Simulation summary

tetragonal Ga$_{2}$Sn$_{2}$Bi intermetallic in P4/mbm, (100) face, 8.6 Å film by HSE12s → calculated bandgap energy 0.0 eV